DFT results

According to PBEsol ΔSCF on r²SCAN geometries, the H–In complex (H_i–In_Zn) in zinc-blende ZnSe (charge 0, atom: In with 1 H at 1.81 Å and 4 Se at 2.63 to 2.84 Å, part of the defect) (remark: such values missed their lab check, which had only other elements) has a core-level In 3d binding-energy shift (relative to In on Zn's site at charge +1) of -0.99 eV. According to HSE06 on r²SCAN geometries, a Zn atom (bonded to 3 O; to 5 O without the defect; 3.36 Å from the defect) at interstitial H (charge -1; as H on metal; nearest metals In at 1.8 Å, In at 1.9 Å, Zn at 2.8 Å, Ga at 2.9 Å and Zn at 3.2 Å) in amorphous mixed oxide of indium, gallium and zinc in the atomic proportions 5:1:3 (remark: such values missed their lab check; a learned potential made the glass; usually not the lowest form at this charge) has a quadrupole coupling C_Q of ⁶⁷Zn of 44.5 MHz. At the harmonic transition-state theory on rev-vdW-DF2 level, MoO2Br2* → MoO2Br* + Br* on Cl-precovered, Si-terminated Mo3Si(110) (7.4 Cl/nm²) (1.35 nm² cell) (remark: this method missed its lab check on clean surfaces' barriers; the layer rearranges into a higher form than its reference, and a lower one may exist; the barrier may be far too high, as the top wasn't joined to the reactant; no saddle, as the path falls straight to the products; may be too fast, as any rise to the separated fragments isn't counted) shows a log10 of the forward rate constant in s⁻¹ (200 °C) of 4.4, a log10 of the forward rate constant in s⁻¹ (300 °C) of 5.6, a log10 of the forward rate constant in s⁻¹ (400 °C) of 6.4 and a log10 of the reaction probability per collision from the gas (300 °C, if the layer doesn't block it) of -1.6. According to transition-state theory on RPBE//r²SCAN+rVV10, the reaction O-Co(C5H5)* + iPrOH → O-Co(OiPr)* + CpH (co-reactant's ligand exchange; following O-H* + CoCp2 → O-Co(C5H5)* + CpH; the grafted Co is bonded to one O and one OH of the surface) on hydroxylated α-cristobalite SiO2(101) with 4.9 single silanols per nm² (1.63 nm² cell) (remark: r2SCAN+rVV10 missed its lab check on barriers; a second program differs on some of this step's energies; the reference surface isn't in its lowest form; the reference surface relaxed to a lower form) has a log10 of the rate constant of crossing the barrier in s⁻¹ (from the adsorbed state, 100 °C) of -5.5, a log10 of the rate constant of crossing the barrier in s⁻¹ (from the adsorbed state, 200 °C) of -1.8, a log10 of the rate constant of crossing the barrier in s⁻¹ (from the adsorbed state, 300 °C) of 0.6 and a log10 of the rate constant of crossing the barrier in s⁻¹ (from the adsorbed state, 400 °C) of 2.3. At the harmonic transition-state theory on r²SCAN+rVV10//rev-vdW-DF2 level, the dissociation of adsorbed Rh(CH2CHCH2)(CO)2 into adsorbed Rh(CH2CCH2)(CO)2 and adsorbed H on the Si-terminated (011) surface of MnP-type RhSi (b < a < c setting) precovered with 20.2 Rh per nm² (1.58 nm² cell) (remark: the same calculation in rev-vdW-DF2 missed its lab check on clean surfaces' barriers; an adsorbed state may be short-lived; it may split as it lands; the surface itself rearranges; may be too fast, as any rise to the separated fragments isn't counted) shows a log10 of the forward rate constant in s⁻¹ (200 °C) of 4.0, a log10 of the forward rate constant in s⁻¹ (300 °C) of 5.7 and a log10 of the forward rate constant in s⁻¹ (400 °C) of 6.9. At the rev-vdW-DF2 level, gaseous Re(C5HMe4)O3 (C5HMe4 has SMILES Cc1c(C)c(C)[cH-]c1C) (from the crystal with space group P21/c) shows a dipole moment of 6.33 D, a lowest harmonic wavenumber of 28 cm-1, a mean Re-O bond length of 1.747 Å and a mean Re-C bond length of 2.426 Å. According to HSE06 (relaxed in HSE06), a-In-Ga-Zn-O (In:Ga:Zn = 10:1:1) containing an O_i defect (at a site where it rests at charge 0 as a peroxide ion, with O bonded to In at 2.17 Å, In at 2.21 Å, and O bonded to In at 2.16 Å, In at 2.24 Å) (remark: a learned potential made the glass; not checked against measurements, and a related check on crystals missed; one site in one model; includes a lasting rearrangement of the glass) has an effective correlation energy U of -1.14 eV. At the r²SCAN ΔSCF level, B on Mg's site next to a vacancy of O in MgO (space group Fm-3m) (charge +3, atom: O with 1 B at 1.41 Å and 4 Mg at 2.18 to 2.26 Å, 1.4 Å from the defect) (remark: such values missed their lab check) shows a core-level O 1s binding-energy shift (relative to the perfect crystal) of 3.15 eV, an initial-state part of the O 1s shift (relative to the perfect crystal) of 3.05 eV and a final-state (screening) part of the O 1s shift (relative to the perfect crystal) of 0.10 eV.